potassium aluminate in C2 / WC (remark: doubtful: it includes the strain energy of another functional's geometry) / E_f: -2.42 eV per atom; vs experiment: KAlO2 (Pbca): formation enthalpy -1141 kJ/mol (298 K)
BaAg2SiSe4 in I222 / SCAN (remark: doubtful: it includes the strain energy of another functional's geometry) / E_f: -0.88 eV per atom